Calculated properties

## Br2CdCl2Cs2 (space group I4/mmm, no. 139)
r2SCAN results
volume: 36.0 Å³ per atom

## Sn3PbSi2 (space group Imm2), +3.6% biaxial strain in the (100) plane
r2SCAN results
lattice constant a: 4.296 Å
lattice constant b: 4.591 Å
lattice constant c: 19.57 Å
density: 5.331 g/cm³
mean distance to the nearest neighbour: 2.706 Å
shortest distance from Pb to its first shell of neighbours: 2.759 Å

## CGaOY (space group R-3m, no. 166), uniaxial strain ε = -4.5% along [1-100]
r2SCAN results
lowest optical phonon at the zone centre (negative if imaginary): 90.10 cm⁻¹
mean electronic relative permittivity: 7.481
long-wavelength refractive index (mean over directions): 2.735

## L12 FeNi3
r²SCAN+rVV10 results
density of states within about 0.4 eV of the Fermi level: 0.603 states/eV per atom
spin polarisation near the Fermi level: -57.04 %
largest spin moment on one atom: 3.200 μB
expt.: ordered moment = 2.99 μB (Cu3Au type, for Fe, ordered state)